Crystal	Method	Remark	Result
germanium/ZnMgS (6.25% Zn) interface, strained to Ge (110)	HSE06 + SOC	-	valence band offset (Ge relative to Zn0.0625Mg0.9375S) 3.189 eV; calculated energy gap of Ge 0.716 eV; calculated energy gap of Zn0.0625Mg0.9375S 4.373 eV
barium titanate/Sr0.5Pb0.5Sn0.25Ti0.75O3 interface, strained to SrTiO3 (001)	a dielectric-dependent hybrid + SOC	-	valence band offset (BaTiO3 relative to Sr0.5Pb0.5Sn0.25Ti0.75O3) -0.493 eV; calculated energy gap of BaTiO3 3.203 eV; calculated energy gap of Sr0.5Pb0.5Sn0.25Ti0.75O3 2.719 eV
gallium nitride/AlGaN (25% Al) interface, strained to GaN (10−10)	HSE06 + SOC	this method failed a lab check: barrier for holes	valence band offset (GaN relative to Al0.25Ga0.75N) 0.155 eV
AlGaN (87.5% Al)/AlGaN (31.25% Al) interface, strained to AlN (0001)	HSE06 + SOC	this method failed a lab check: barrier for holes	valence band offset (Al0.875Ga0.125N relative to Al0.3125Ga0.6875N) -0.574 eV
lead hafnate/Ca0.5Pb0.5Zr0.75Hf0.25O3 interface, strained to PrScO3 (001)	a dielectric-dependent hybrid + SOC	-	valence band offset (PbHfO3 relative to Ca0.5Pb0.5Zr0.75Hf0.25O3) -0.224 eV; calculated energy gap of PbHfO3 3.424 eV; calculated energy gap of Ca0.5Pb0.5Zr0.75Hf0.25O3 4.422 eV
In0.125Ga0.875As0.4375P0.5625/ZnCdS (37.5% Zn) interface, strained to GaAs (110)	HSE06 + SOC	-	valence band offset (In0.125Ga0.875As0.4375P0.5625 relative to Zn0.375Cd0.625S) 1.261 eV; calculated energy gap of In0.125Ga0.875As0.4375P0.5625 1.611 eV; calculated energy gap of Zn0.375Cd0.625S 2.442 eV
β-(In0.125Ga0.875)2O3/β-(Al0.375Ga0.625)2O3 interface, strained to β-Ga2O3 (−201)	a dielectric-dependent hybrid + SOC	this method failed a lab check: barrier for holes	valence band offset (β-(In0.125Ga0.875)2O3 relative to β-(Al0.375Ga0.625)2O3) 0.243 eV
bismuth scandate/LaAl0.25Sc0.75O3 interface, strained to K0.5Na0.5TaO3 (001)	a dielectric-dependent hybrid + SOC	-	valence band offset (BiScO3 relative to LaAl0.25Sc0.75O3) 0.911 eV; calculated energy gap of BiScO3 3.610 eV; calculated energy gap of LaAl0.25Sc0.75O3 6.293 eV
gallium antimonide/InAsSb (31.25% Sb) interface, strained to GaSb (001)	HSE06 + SOC	a layer has next to no gap	valence band offset (GaSb relative to InAs0.6875Sb0.3125) 0.214 eV; calculated energy gap of GaSb 0.589 eV
β-AlGaO3/β-(Al0.375Ga0.625)2O3 interface, strained to β-(Al0.375Ga0.625)2O3 (010)	a dielectric-dependent hybrid + SOC	this method failed a lab check: barrier for holes	valence band offset (β-AlGaO3 relative to β-(Al0.375Ga0.625)2O3) -0.029 eV
Al0.1875Ga0.8125N/Al0.0625Ga0.9375N on ZnO(0001)	HSE06 + SOC	this method failed a lab check: barrier for holes	valence band offset (Al0.1875Ga0.8125N relative to Al0.0625Ga0.9375N) -0.071 eV
InPSb (87.5% Sb)/Cd0.875Mg0.125S0.1875Te0.8125 interface, strained to InP0.125Sb0.875 (110)	HSE06 + SOC	-	valence band offset (InP0.125Sb0.875 relative to Cd0.875Mg0.125S0.1875Te0.8125) 0.847 eV; calculated energy gap of InP0.125Sb0.875 0.072 eV; calculated energy gap of Cd0.875Mg0.125S0.1875Te0.8125 1.307 eV
aluminum nitride/AlGaN (50% Al) interface, strained to AlN (10−10)	HSE06 + SOC	this method failed a lab check: barrier for holes	valence band offset (AlN relative to Al0.5Ga0.5N) -0.458 eV
In0.4375Al0.125Ga0.4375P/ZnMgSe (62.5% Zn) interface, strained to GaAs (110)	HSE06 + SOC	-	valence band offset (In0.4375Al0.125Ga0.4375P relative to Zn0.625Mg0.375Se) 0.687 eV; calculated energy gap of In0.4375Al0.125Ga0.4375P 2.121 eV; calculated energy gap of Zn0.625Mg0.375Se 2.685 eV
ZnSe0.625Te0.375/InP on InP(110)	HSE06 + SOC	-	valence band offset (ZnSe0.625Te0.375 relative to InP) 0.043 eV; calculated energy gap of ZnSe0.625Te0.375 1.740 eV; calculated energy gap of InP 1.384 eV
PbZr0.75Sn0.25O3/bismuth indate interface, strained to PbZr0.75Sn0.25O3 (001)	a dielectric-dependent hybrid + SOC	-	valence band offset (PbZr0.75Sn0.25O3 relative to BiInO3) -0.031 eV; calculated energy gap of PbZr0.75Sn0.25O3 3.600 eV; calculated energy gap of BiInO3 3.398 eV
ZnMgTe (62.5% Zn)/InAlSb (18.75% In) interface, strained to InP0.5625Sb0.4375 (110)	HSE06 + SOC	-	valence band offset (Zn0.625Mg0.375Te relative to In0.1875Al0.8125Sb) -0.804 eV; calculated energy gap of Zn0.625Mg0.375Te 2.273 eV; calculated energy gap of In0.1875Al0.8125Sb 1.358 eV
SiGe (87.5% Ge)/aluminum arsenide interface, strained to Ge (110)	HSE06 + SOC	-	valence band offset (Si0.125Ge0.875 relative to AlAs) 1.182 eV; calculated energy gap of Si0.125Ge0.875 0.767 eV; calculated energy gap of AlAs 1.967 eV
lanthanum gallate/sodium niobate interface, strained to LaGaO3 (001)	a dielectric-dependent hybrid + SOC	-	valence band offset (LaGaO3 relative to NaNbO3) 0.019 eV; calculated energy gap of LaGaO3 5.822 eV; calculated energy gap of NaNbO3 3.519 eV
KTa0.5Sb0.5O3/La0.5Y0.5Al0.25In0.75O3 interface, strained to KTa0.5Sb0.5O3 (001)	a dielectric-dependent hybrid + SOC	-	valence band offset (KTa0.5Sb0.5O3 relative to La0.5Y0.5Al0.25In0.75O3) -0.405 eV; calculated energy gap of KTa0.5Sb0.5O3 5.050 eV; calculated energy gap of La0.5Y0.5Al0.25In0.75O3 5.297 eV
calcium stannate/KTa0.5Nb0.5O3 interface, strained to SrTiO3 (001)	a dielectric-dependent hybrid + SOC	-	valence band offset (CaSnO3 relative to KTa0.5Nb0.5O3) -0.635 eV; calculated energy gap of CaSnO3 5.189 eV; calculated energy gap of KTa0.5Nb0.5O3 3.378 eV
β-AlGaO3/β-Al0.5In0.5GaO3 on β-Ga2O3(001)	a dielectric-dependent hybrid + SOC	this method failed a lab check: barrier for holes	valence band offset (β-AlGaO3 relative to β-Al0.5In0.5GaO3) -0.305 eV
Al0.75Ga0.25As0.25Sb0.75/Al0.25Ga0.75As0.375Sb0.625 on InP(110)	HSE06 + SOC	-	valence band offset (Al0.75Ga0.25As0.25Sb0.75 relative to Al0.25Ga0.75As0.375Sb0.625) -0.046 eV; calculated energy gap of Al0.75Ga0.25As0.25Sb0.75 1.021 eV
lanthanum indate/Sr0.5Pb0.5HfO3 interface, strained to Sr0.5Pb0.5HfO3 (001)	a dielectric-dependent hybrid + SOC	-	valence band offset (LaInO3 relative to Sr0.5Pb0.5HfO3) -0.548 eV; calculated energy gap of LaInO3 4.828 eV; calculated energy gap of Sr0.5Pb0.5HfO3 4.271 eV